Formula	System	Functional	Remark	Harmonic frequency ω [cm⁻¹]
OH-terminated α-cristobalite SiO2(101) with 4.9 single Si-OH groups per nm²	band of the bend of OH bonded to Si (the lower in wavenumber of 2 such; one mode per cell) at the reacting site before the step O-Ru(EtCp)* + N2H4 → O-Ru(NHNH2)* + EtCpH (earlier: Ru(EtCp)(dmpd) binds at O-H and loses dmpd as Hdmpd; dmpd = 2,4-dimethylpentadienyl), simulation cell of 1.6 nm²	r²SCAN+rVV10	such values missed their lab check in r2SCAN+rVV10	991